HSE run on h-BN [P6₃/mmc, No. 194], B-on-N antisite next to a Mg atom occupying a B lattice site, at the measured lattice, charge 0, spin 1/2, about C1 symmetry, nucleus: B with 2 N at 1.42 to 1.47 Å and 1 B at 1.61 Å, 1.61 Å from the atom with the most spin, mean of 2 alike (remark: in a test radical the isotropic part was over 25% off the all-electron value) finished: a_iso(¹¹B) = -22.5 MHz, ¹¹B anisotropic hyperfine constant b (A∥ = a + 2b) = 3.41 MHz
HSE06-D3//r2SCAN+rVV10 run on MeOH adsorbed on GaN(0001), with H on three in four of the top Ga atoms, molecular adsorption, coverage 0.95 nm⁻² (remark: not checked against measurements; the slab has an unscreened polarization field) finished: adsorption energy E_ads (negative = exothermic) = -1.50 eV
r²SCAN run on amorphous ternary oxide containing indium and gallium in a mole ratio of 3 to 1, O atom (bonded to 3 In and 1 Ga; 2.94 Å from the defect) at an O vacancy holding one H (charge -1; as H on metal; the missing O was bonded to 3 In and 1 Ga; nearest metals In at 2.1 Å, In at 2.2 Å, Ga at 2.5 Å, In at 2.7 Å and In at 3.6 Å) (remark: not checked against measurements; a learned potential made the glass; it may ionize in a larger cell; metals trap two of the electrons, and in HSE06 such forms are almost never as stable as charge +1; without the cell's charged background, about 0.2 eV higher per unit of positive charge; with the core hole its sign may differ) finished: initial-state ΔBE(O 1s) vs. the O mean in the defect-free film = 0.40 eV, O 1s binding energy shift without final-state effects, relative to the same atom in the absence of the defect = 0.05 eV
HSE06 ΔSCF on r2SCAN geometries run on amorphous ternary oxide containing indium and zinc in a mole ratio of 1 to 2, Zn atom (neighbours O at 1.97, 2.00, 2.16 and 2.17 Å; H at 1.76 Å; nearest metal Zn at 2.66 Å; 1.76 Å from the defect) at an O vacancy holding one H (charge -1; as H on metal; the missing O was bonded to 2 In and 2 Zn; nearest metals Zn at 1.9 Å, In at 1.9 Å, Zn at 2.4 Å, In at 2.6 Å and Zn at 3.0 Å) (remark: not checked against measurements; a learned potential made the glass; it may ionize in a larger cell; metals trap two of the electrons, and in HSE06 such forms are almost never as stable as charge +1; without the cell's charged background, about 0.2 eV higher per unit of positive charge) finished: Zn 2p XPS binding energy shift vs. the mean over Zn atoms in the defect-free film = -0.12 eV
PBE0-D3(BJ) on r2SCAN+rVV10 geometries run on OH-containing amorphous SiO₂ (OH/Si molar ratio 1/6, cell composition Si₃₆O₇₅H₆), reaction Si-O + CH3OH → Si-OCH3 + H-O of one molecule with one Si-O bond, averaged over 3 representative bonds (remark: the same calculation in r2SCAN+rVV10 missed its lab check on reaction energies; the glass is a bond-switching model; at some sites it includes a lasting rearrangement of the glass) finished: E(product) − E(empty glass) − E(free molecule) = 0.75 eV
r2SCAN+rVV10 on r2SCAN geometries run on zirconium interstitial in amorphous Si₃N₄, net charge +3, Fermi energy at midgap, cell average over ground-state sites (remark: not checked against measurements; a learned potential made the glass; the guest binds to a flaw of the glass in some cells) finished: solution energy relative to bulk Zr = 1.43 eV, solution energy referenced to the isolated Zr atom = -4.53 eV
PBEsol ΔSCF on r2SCAN+rVV10 geometries run on aminated monoclinic HfO2(001), with 3.8 bridging NH2 and 3.8 bridging OH per nm², surface Hf atom (bonded to 5 O and N, and to F of the adsorbate; 1.1 Å below the adsorbate-free surface's top heavy atom; Hf-O 2.08 to 2.32 Å, Hf-N 2.23 Å, Hf-adsorbate F 1.97 Å) beside reacted ClF3 (split into ClF (with no bond to the surface) and 2 × F (on Hf)), coverage 0.95 per nm² (remark: its lab check passed, but had no case like this; the surface is metastable, as it has a lower form; other products may be lower; less sure for a transition metal in a compound) finished: Hf 4f7/2 relative binding energy (substrate line set to zero) = 0.27 eV
PBEsol on HSE06 geometries run on diamond cubic Si [Fd-3m], Bi on Si's site, charge 0, spin 1/2, about Td symmetry, nucleus: Si with 4 Si at 2.36 Å, 3.86 Å from the atom with the most spin, mean of 12 alike (remark: the cell is far too small for this state; the isotropic part lacks core polarization) finished: ²⁹Si isotropic hyperfine coupling constant = 0.03 MHz, silicon-29 dipolar hyperfine coupling constant (A∥ − A_iso)/2 = -0.52 MHz
r2SCAN+rVV10 run on wurtzite-type AlN with magnesium substituted on 8.33% and hafnium on 8.33% of the cation sites, (0001)-oriented film at -2% epitaxial strain, biaxial, one Al₄₀Mg₄Hf₄N₄₈ special quasirandom structure, uniform switching through the hexagonal layered (h-BN-type) phase (remark: not checked against measurements) finished: switching barrier E_b = 476.8 meV per formula unit, relative energy of the reversed state (initial state = 0, dopants not redistributed) = 6.2 meV per formula unit, ferroelectric polarization P_s along c, half of the total reversal 2P_s = 135.3 μC cm⁻²
HSE06 ΔSCF on r2SCAN+rVV10 geometries run on bare wurtzite ZnO(10-10), Mo atom (bonded to 2 O and 2 Cl, and to O of the surface) of intact adsorbed MoO2Cl2, coverage 0.75 per nm² (remark: not checked against measurements; partly dissociated, with a bond stretched by over 18%; at best metastable, as a reacted form is lower; less sure, as electrons probably drifted into a level that the hole pulls down; less sure for a transition metal in a compound) finished: chemical shift of the molybdenum 3d5/2 binding energy relative to Mo with 2 O and 2 Cl neighbours in MoO₂Cl₂ vapour = -1.76 eV
rev-vdW-DF2 run on AlH(CH3)2 adsorbed on Al/Sc-terminated Al3Sc(111) precovered with 10.3 Sc per nm², 1.16 nm² cell (remark: the program warned about an electronic state; it may split as it lands) finished: d_min(Al–Sc), adsorbate Al to surface Sc = 2.76 Å, d_min(C–Sc), adsorbate C to surface Sc = 2.40 Å, d_min(H–Sc), adsorbate H to surface Sc = 2.05 Å, adsorbate Al–C bond length = 2.09 Å, adsorbate Al–H bond length = 1.72 Å
RPBE run on regular Hf-O bond in the near-interface region of HfO₂ on the (0001) surface of GaN, 1.4 Å into the amorphous HfO2 from interface 1, the Ga face, (0001), of GaN against HfO2, total charge 0, reaction: among the atoms of Hf-O + H2, a step that breaks H-H and forms O-H, Hf-H and Hf-H (remark: one path at one site in one model; a more direct path may be much lower; not checked against measurements) finished: forward activation energy = 0.95 eV, reverse barrier = 1.00 eV